Task: estimate the DFT-PBEsol result for the (11-20) surface of Pb5S2Se2Te (space group R-3m) (4.3 Å film).
Answer: calculated lowest direct bandgap 1.513 eV

Q: What does HSEsol give for the WTeO$_6$(10$\bar{1}$0) surface (space group R$\bar{3}$) (4.4 Å slab)?
A: The calculated lowest direct bandgap is 2.549 eV.